DFT results

* NaRuO3 (Pnma, orthorhombic): r2SCAN+rVV10 maximum local magnetic moment 1.29 μB, net magnetization 0.00 T, magnetic energy difference ΔE = E_other − EFM (lowest-energy other order) -152 meV per magnetic atom
* gadolinium oxyselenide (P-3m1, trigonal): PBE maximum local magnetic moment 6.79 μB, net magnetization 0.00 T, magnetic energy difference ΔE = E_other − EFM (lowest-energy other order) -8 meV per magnetic atom
* zircon-type holmium chromate(V): r2SCAN+U (remark: 4f moments left out; the magnetic order is undecided) maximum local magnetic moment 0.80 μB, net magnetization 0.15 T, magnetic energy difference ΔE = E_other − EFM (lowest-energy other order) 5 meV per magnetic atom
* MnTa2N4 (Fd-3m, cubic): r2SCAN maximum local magnetic moment 3.91 μB, net magnetization 0.00 T, absolute value of the spin polarization at EF 0.0 %, magnetic energy difference ΔE = E_other − EFM (lowest-energy other order) -28 meV per magnetic atom
* TlBa4Cu3O8 (P4/mnc, tetragonal): r2SCAN maximum local magnetic moment 0.41 μB, net magnetization 0.00 T, magnetic energy difference ΔE = E_other − EFM (lowest-energy other order) -43 meV per magnetic atom
* MnAuF6 (I4/mmm, tetragonal): r2SCAN maximum local magnetic moment 2.60 μB, net magnetization 0.00 T, magnetic energy difference ΔE = E_other − EFM (lowest-energy other order) -4.3 meV per magnetic atom
* KNi2F8 (P-1): r2SCAN+rVV10 maximum local magnetic moment 1.98 μB, net magnetization 0.24 T
* Lu2Rh14In3 (R-3m): r2SCAN maximum local magnetic moment 0.63 μB, net magnetization 0.19 T, absolute value of the spin polarization at EF 13 %, magnetic energy difference ΔE = E_other − EFM (lowest-energy other order) 3 meV per magnetic atom
* TiCl3 (C2/m): r2SCAN+rVV10 maximum local magnetic moment 0.77 μB, net magnetization 0.00 T, magnetic energy difference ΔE = E_other − EFM (lowest-energy other order) -15 meV per magnetic atom
* LaCoIn5 (P4/mmm, tetragonal): r2SCAN maximum local magnetic moment 0.89 μB, net magnetization 0.00 T, absolute value of the spin polarization at EF 0.0 %, magnetic energy difference ΔE = E_other − EFM (lowest-energy other order) -11 meV per magnetic atom
* Na2Mn(SO4)F2 (C2/c, monoclinic): r2SCAN maximum local magnetic moment 4.09 μB, net magnetization 0.00 T, magnetic energy difference ΔE = E_other − EFM (lowest-energy other order) -4 meV per magnetic atom
* Ba2EuI5Br (P1, triclinic): PBE maximum local magnetic moment 6.88 μB, net magnetization 0.16 T, magnetic energy difference ΔE = E_other − EFM (lowest-energy other order) 0.0 meV per magnetic atom
* Y2NiSi2 (Cmcm, orthorhombic): r2SCAN maximum local magnetic moment 0.06 μB, net magnetization 0.03 T, absolute value of the spin polarization at EF 1 %, magnetic energy difference ΔE = E_other − EFM (lowest-energy other order) 1 meV per magnetic atom
* KCoO2 (I-42d, tetragonal): r2SCAN+U maximum local magnetic moment 2.74 μB, net magnetization 0.00 T, magnetic energy difference ΔE = E_other − EFM (lowest-energy other order) -305 meV per magnetic atom
* YFeC (P4/mmm, tetragonal): r2SCAN maximum local magnetic moment 2.11 μB, net magnetization 0.00 T, absolute value of the spin polarization at EF 0.0 %, magnetic energy difference ΔE = E_other − EFM (lowest-energy other order) -247.6 meV per magnetic atom
* La2CoAgSb4 (P4/nmm, tetragonal): r2SCAN (remark: the magnetic order is undecided) maximum local magnetic moment 1.31 μB, net magnetization 0.00 T, absolute value of the spin polarization at EF 0.0 %, magnetic energy difference ΔE = E_other − EFM (lowest-energy other order) -1 meV per magnetic atom
* KCr2Si2O8 (C2/m, monoclinic): r2SCAN (remark: the magnetic order is undecided) maximum local magnetic moment 2.09 μB, net magnetization 0.45 T, absolute value of the spin polarization at EF 100 %, magnetic energy difference ΔE = E_other − EFM (lowest-energy other order) 0.0 meV per magnetic atom
* GdPdPt4 (F-43m, cubic): r2SCAN maximum local magnetic moment 7.05 μB, net magnetization 0.79 T, absolute value of the spin polarization at EF 23 %, magnetic energy difference ΔE = E_other − EFM (lowest-energy other order) 6 meV per magnetic atom
* WMnB (Pnma): PBE maximum local magnetic moment 1.42 μB, net magnetization 0.55 T, absolute value of the spin polarization at EF 23 %, magnetic energy difference ΔE = E_other − EFM (lowest-energy other order) 33 meV per magnetic atom
* NpGaGe (Cc, monoclinic): r2SCAN (remark: the magnetic order is undecided) maximum local magnetic moment 3.71 μB, net magnetization 0.72 T, absolute value of the spin polarization at EF 23 %, magnetic energy difference ΔE = E_other − EFM (lowest-energy other order) 0.5 meV per magnetic atom
* TiV2Cl6 (P-31c, trigonal): r2SCAN+U+rVV10 maximum local magnetic moment 2.46 μB, net magnetization 0.00 T, magnetic energy difference ΔE = E_other − EFM (lowest-energy other order) -16 meV per magnetic atom
* Mg2Co3O6 (C2/m, monoclinic): r2SCAN maximum local magnetic moment 2.38 μB, net magnetization 0.00 T, magnetic energy difference ΔE = E_other − EFM (lowest-energy other order) -39 meV per magnetic atom
* FeS2O7 (C2): r2SCAN+U maximum local magnetic moment 3.49 μB, net magnetization 0.00 T, magnetic energy difference ΔE = E_other − EFM (lowest-energy other order) -3 meV per magnetic atom
* potassium pentafluoromanganate(III) (C2/m, monoclinic): r2SCAN+U maximum local magnetic moment 3.27 μB, net magnetization 0.00 T, magnetic energy difference ΔE = E_other − EFM (lowest-energy other order) -33 meV per magnetic atom
* MnBeB (Cmcm): r2SCAN maximum local magnetic moment 0.23 μB, net magnetization 0.00 T, absolute value of the spin polarization at EF 0.0 %, magnetic energy difference ΔE = E_other − EFM (lowest-energy other order) -2.7 meV per magnetic atom
* Na7Mn2Cl8F3 (Pmm2, orthorhombic): r2SCAN+U maximum local magnetic moment 4.17 μB, net magnetization 0.00 T
* BeFeF4 (I4_1/amd, tetragonal): r2SCAN maximum local magnetic moment 3.54 μB, net magnetization 0.00 T, magnetic energy difference ΔE = E_other − EFM (lowest-energy other order) -13 meV per magnetic atom
* Ni7O8 (P4/mmm, tetragonal): PBE+U maximum local magnetic moment 1.68 μB, net magnetization 0.00 T, absolute value of the spin polarization at EF 0.0 %, magnetic energy difference ΔE = E_other − EFM (lowest-energy other order) -19 meV per magnetic atom
* GdZnSn2 (P4/nmm, tetragonal): r2SCAN maximum local magnetic moment 7.16 μB, net magnetization 0.00 T, absolute value of the spin polarization at EF 0.0 %, magnetic energy difference ΔE = E_other − EFM (lowest-energy other order) -10 meV per magnetic atom
* Ca2CrOsO6 (R-3, rhombohedral): r2SCAN maximum local magnetic moment 2.22 μB, net magnetization 0.00 T, magnetic energy difference ΔE = E_other − EFM (lowest-energy other order) -210 meV per magnetic atom
* CrSbTe (P2_1/c, monoclinic): r2SCAN+rVV10 maximum local magnetic moment 3.17 μB, net magnetization 0.48 T, absolute value of the spin polarization at EF 46 %, magnetic energy difference ΔE = E_other − EFM (lowest-energy other order) 36 meV per magnetic atom
* BeNiCo3O8 (R3m, rhombohedral): r2SCAN+U maximum local magnetic moment 1.00 μB, net magnetization 0.00 T, magnetic energy difference ΔE = E_other − EFM (lowest-energy other order) -25 meV per magnetic atom